First-principles data

crystal & symmetry & case & functional & remark & result \\
\hline
CdCuOS & No. 129 & biaxial ε$_{∥}$ = -0.75%, (100) plane & HSE06 hybrid DFT & - & calculated energy band gap 0.00 eV \\
Nb5Mo3 & P4/mmm & - & OFR2 & - & N(E) within ~0.2 eV of E$_{F}$ 0.799 states/eV per atom \\
YAgAs & P63/mmc & - & r2SCAN+rVV10 & - & atomic volume 20.8 Å³/atom \\
Ta$_{2}$Ru$_{2}$NiCo$_{3}$ & No. 12 & - & GGA-PBEsol & - & lowest zone-centre optic mode frequency (negative when imaginary) 72.24 cm-1; electron-phonon coupling constant λ 0.343; electron MFP at 300 K 5.243 nm \\
In$_{3}$Ga$_{5}$As$_{8}$ & No. 156 & - & PET-OMat-S (machine-learned potential) & - & orientation-averaged phonon thermal conductivity at 300 K 11.43 W/(m·K); κ$_{L}$ perpendicular to c at 300 K 13.16 W/(m·K); phonon thermal conductivity along the c-axis at 300 K 7.957 W/(m·K); mean κ$_{lat}$ of the monoisotopic crystal at T = 300 K 11.52 W/(m·K) \\
Fe$_{5}$SiAs & No. 123 & biaxial ε$_{∥}$ = -2%, (001) plane & GGA-PBEsol & - & lowest zone-centre optic mode frequency (negative when imaginary) 117.6 cm-1 \\
Cu$_{4}$SiGeTe$_{6}$ & No. 8 & - & optPBE-vdW & - & atomic volume 27.8 Å³/atom \\
Li2CaZnSb2 & P-4m2 & - & GGA-PBEsol & - & elastic constant C$_{13}$ 24.42 GPa; elastic constant C$_{33}$ 68.15 GPa; elastic constant C$_{44}$ 12.13 GPa; Hill-averaged Poisson ratio 0.311; longitudinal wave speed c$_{L}$ in a polycrystal 3.831 km s⁻¹; polycrystalline transverse sound velocity 2.006 km s⁻¹ \\
NbAg$_{4}$ & No. 87 & biaxial ε$_{∥}$ = -3%, (001) plane & PET-OMAD-S (machine-learned potential) & without LO-TO splitting & ω$_{max}$(Γ) 197 cm-1 \\
Ti$_{3}$MoRu$_{2}$ & No. 123 & - & PBEsol+DMFT & - & largest lasting magnetic moment of any d shell in the paramagnetic regime 0.180 Bohr magnetons; max. d-shell μ$_{inst}$ 1.782 Bohr magnetons; m*/m$_{band}$ 1.135 \\
AuCoP & P4/nmm & - & PBEsol+DMFT & - & calculated energy band gap 0.00 eV \\
CaGaH5 & P21 & +1% biaxial strain in the (001) plane & r2SCAN meta-GGA & without LO-TO splitting & ω$_{max}$(Γ) 1969 cm-1 \\